Calculated properties

r2SCAN meta-GGA predicts that yttrium niobate [#14] has a mean distance from the Y site to its 6 nearest neighbours of 2.264 Å.
DFT (PBEsol) predicts that MgLaNi2P2 [P-3m1] (-0.5% biaxial strain in the (11-20) plane) has a volume of 15.5 Å³ per atom.
HSE06 hybrid DFT gives TlRuIrSc₃ [#139] a formation energy of -0.85 eV per atom.
DFT-LDA gives MgZnSSe [P63mc] (at 2 GPa) a calculated band gap of 2.06 eV.
PET-OMat-S (machine-learned potential) gives BeMg₃STe₃ [#160] (remark: without LO-TO splitting) a highest zone-center phonon frequency of 422 cm⁻¹.
DFT (PBEsol) gives BeSiBiSb [#9] a shear modulus (Hill average) of 36.47 GPa, a Young's modulus (Hill average) of 90.07 GPa, a highest zone-centre vibration of the computed cell of 502.2 cm⁻¹, an energy of mixing from BeSiSb2 and BeSiBi2 in the I-42d structure of 0.781 meV/atom, a Poisson's ratio (Hill average) of 0.235 and a longitudinal speed of sound in a polycrystal of 4.184 km/s.
r2SCAN meta-GGA gives In₂ZnAg₃ [#123] a resistivity times mean free path, ρλ (along c) of 12.33 10⁻¹⁶ Ω m².
PET-OMAD-S (machine-learned potential) gives Al₂Ru₃Mo [#123] (at the lattice parameters of MoRu₃Si₂) a lowest optical phonon at the zone centre (negative if imaginary) of 129.7 cm⁻¹.
DFT (PBEsol) predicts that GaAuSiSe₄ [#82] has a formation energy of -0.35 eV per atom.
PBEsol0 predicts that In2Ga2AsP3 [Pmm2] has a calculated band gap of 2.10 eV.
HISS predicts that TiZn [P4/nmm] (on the lattice of TiAg) (remark: without LO-TO splitting) has a highest zone-center phonon frequency of 222 cm⁻¹.
Experimentally, GaP (cubic, F-43m) has a density of 4.138 g/cm³ (300 K). HSE06 hybrid DFT gives gallium phosphide [#136] a density of 3.883 g/cm³, a mean distance to the nearest neighbour of 2.350 Å, a lattice constant a of 6.673 Å, a lattice constant c of 3.869 Å and a mean distance from P to its 4 nearest neighbours of 2.372 Å.
DFT (PBEsol) predicts that Au₂YBa [#123] has a resistivity at 300 K of 29.4 μΩ cm.
HSE06 hybrid DFT gives CdSnSe₂ [#115] (remark: without LO-TO splitting) a highest zone-center phonon frequency of 180 cm⁻¹.
SevenNet-l3i5 (machine-learned potential) predicts that Sr2Li2SSeF2 [P4mm] has a shear modulus (Hill average) of 28.62 GPa, a Young's modulus (Hill average) of 72.60 GPa, an elastic constant C11 of 103.7 GPa, an elastic constant C12 of 22.49 GPa, an elastic constant C13 of 34.68 GPa and an elastic constant C33 of 79.84 GPa.
DFT (PBEsol) gives RhYSi [#129] an elastic constant C33 of 148.8 GPa, an elastic constant C44 of 66.16 GPa, a Poisson's ratio (Hill average) of 0.253, a longitudinal speed of sound in a polycrystal of 5.640 km/s, a transverse speed of sound in a polycrystal of 3.243 km/s and an elastic Debye temperature of 407.0 K.
As measured, WSi2 (hexagonal, P6222) has a band gap of 0.4 eV (film, resistivity vs temperature). HSE06 hybrid DFT gives hexagonal WSi2 [P6222] (+2% biaxial strain in the (10-10) plane, other dimensions held) a calculated band gap of 0.35 eV.
HSE06 hybrid DFT predicts that scandium monogermanide [#63] has a volume of 19.0 Å³ per atom.
optB88-vdW predicts that AuLaSe₂ [#58] (biaxial ε_∥ = -4.5%, (010) plane) has a volume of 27.6 Å³ per atom.
DSH predicts that TiInAlZnO₆ [#146] has a calculated band gap of 5.79 eV.
r²SCAN+SOC predicts that InAuBaGe₂ [#107] has a volume of 24.5 Å³ per atom.
HSE06 hybrid DFT predicts that Mo₂WTa₃ [#123] (remark: without LO-TO splitting) has a highest zone-center phonon frequency of 233 cm⁻¹.
DFT (PBEsol) gives Ti2PdZn [I4/mmm] a volume of 14.8 Å³ per atom.
MS-B86bl gives Si₆GeSn₅ [#156] (remark: doubtful: it includes the strain energy of another functional's geometry) a formation energy of 0.17 eV per atom.